Calculated properties

| formula | case | functional | remark | result |
|---|---|---|---|---|
| amorphous Al2O3 with 7.2 OH per nm² | reaction Mo(CO)6 → Mo(CO)5* + CO at a full inhibitor layer of trichloro(propyl)silane (bound by Si(nPr)Cl3 + H* → SiC3H7Cl2* + HCl; 2.7 per nm²), less one molecule per cell,, 1.11 nm² cell | r2SCAN+rVV10 | not checked against measurements; one patch of a glass that a learned potential made; the separated products may be too high; the slab has a lower form | ΔE_rxn (separated reactants → separated products) 0.39 eV |
| gaseous FeF2(CO)4 | name: tetracarbonyldifluoroiron | ωB97M-V without VV10//ωB97X-D3(BJ) | not checked against measurements; a ground state's spin is unsure | α_iso (static, electronic) 12.3 Å3 |